Q: What does OFR2 give for Ir6Zn3ZrAl2 [Immm] ((100) biaxial strain, ε = +1.5%)?
A: The electronic density of states near the Fermi level (within about 0.4 eV) is 0.246 states/eV per atom.

Q: What does rVV10 give for nickel phosphorus triselenide (NiPSe3) [C2/m] (+3.6% equibiaxial strain in (001), other strain components zero) (remark: not the ground state)?
A: The magnetic moment is 0.4 μB/atom.

Task: estimate the PBEsol result for MgSn2 [C2/m].
Answer: volume per atom 25 Å3/atom

Q: What does HSE06 give for ordered SrRu2GeAs0.5P0.5 [Amm2] ((100) biaxial strain, ε = +2%) (remark: doubtful)?
A: The electronic density of states near the Fermi level (within about 0.2 eV) is 0.324 states/eV per atom.

Q: What does PBEsol give for Hf2NbIrO8 [Cmm2]?
A: The hole conductivity effective mass (directional harmonic mean) is 1.420 m_e, the shear modulus (VRH average) is 80.95 GPa, the Hill-averaged Young's modulus is 218.0 GPa, the Voigt-Reuss-Hill Poisson ratio ν_VRH is 0.346 and the longitudinal sound speed in the polycrystalline material is 6.191 km/s.

Task: estimate the HSE06+BSE result for calcium metagermanate (CaGeO3) [Pm-3m] (in the CaSiO3 lattice).
Answer: n(589 nm) with excitonic effects 1.913

Task: estimate the CHGNet 0.3.0 (machine-learned potential) result for L21 MnCo2Al ((111) biaxial strain, ε = +2.4%).
Answer: lowest ω_opt(Γ) (< 0 if imaginary) 160.2 cm⁻¹

Task: estimate the r2SCAN result for ordered Cu2GeSe0.5S0.5Te2 [Cm].
Answer: mean interatomic distance between selenium and its 4 nearest neighbouring atoms 2.466 Å and mean interatomic distance between sulfur and its 4 nearest neighbouring atoms 2.352 Å

Q: What does AM05 give for HfRhPt [Imm2] (on the lattice of TaRhPt)?
A: The electronic density of states near the Fermi level (within about 0.2 eV) is 0.832 states/eV per atom and the average electron speed at the Fermi level is 3.475 10⁵ m/s.

Task: estimate the RPA@r2SCAN result for ordered Al0.75Ga0.25N [Pm-3m].
Answer: AlN–GaN mixing energy (Fm-3m endmembers as reference) 30.16 meV/atom

Q: What does LDA give for Zn2ZrO4 [Pbam]?
A: The effective mass of electrons is 0.35 m_e.

Task: estimate the r2SCAN+SOC result for Au4AgIn [C2/m].
Answer: volume per atom 18 Å3/atom

Q: What does r2SCAN+D3(BJ) give for HfZrS3Te [P3m1] (+0.75% biaxial strain in the (0001) plane)?
A: The out-of-plane strain normal to (0001) is -0.352 %.

Task: estimate the r2SCAN+D3(BJ) result for BiSb3Se2Te4 [R3m].
Answer: lowest ω_opt(Γ) (< 0 if imaginary) 15.82 cm⁻¹

Q: What does r2SCAN+rVV10 give for Cu2TeI5Br [P1]?
A: The Cu2TeBr6–Cu2TeI6 mixing energy (R-3 endmembers as reference) is 3.245 meV/atom.

Task: estimate the HSE06 result for La3YO [Pm-3m] (at p = 0.5 GPa) (remark: without LO-TO splitting).
Answer: highest optical phonon frequency at Γ 268 cm⁻¹

Task: estimate the HSE06 result for La3Y3InGa2Ge3 [C2].
Answer: volume per atom 26 Å3/atom

Q: What does r2SCAN give for K2BaSnI6 [R3]?
A: The lattice constant a is 8.698 Å, the cell parameter along the c axis is 22.52 Å, the ρ_calc is 3.699 g/cm³, the average distance from each atom to its closest neighbor is 3.285 Å and the mean interatomic distance between potassium and its 6 nearest neighbouring atoms is 3.558 Å.

Q: What does PBEsol give for Ru2Cu [P63/mmc]?
A: The ρλ along the c-axis is 7.781 10⁻¹⁶ Ω m².

Q: What does HSE06 give for ordered Cd0.5Hg0.5S0.25Se0.25Te0.5 [Cmm2]?
A: The calculated band gap Eg is 0.6 eV.

Q: What does SevenNet-0 (machine-learned potential) give for La4In2O [I4/mmm]?
A: The lowest ω_opt(Γ) (< 0 if imaginary) is -116.6 cm⁻¹.

Q: What does r2SCAN give for Na2LiGaI4 [I4/mmm] (remark: doubtful: the cell and its end members may not have kept one structure)?
A: The Na3GaI4–Li3GaI4 mixing energy (I4/mmm endmembers as reference) is 2.170 meV/atom.

Task: estimate the r2SCAN result for Pt4ZnGa3Ge4 [P-43m].
Answer: heat of formation -0.5 eV per atom

Task: estimate the PBEsol result for ordered In1.5Al0.5S3 [R3].
Answer: hole conductivity effective mass (directional harmonic mean) 0.670 m_e